[BEEF-vdW on rev-vdW-DF2 geometries] adsorbate-free Cu(111) surface, ordered monolayer of the thiol C2H6S (R-SH → RS* + ½ H2, R = ethyl), 4.55 molecules per nm², 1 per cell (remark: this kind of calculation missed its lab check; without the metal adatoms that real thiolates bind; such changes were mostly too negative): work function shift ΔΦ on coating = -1.10 eV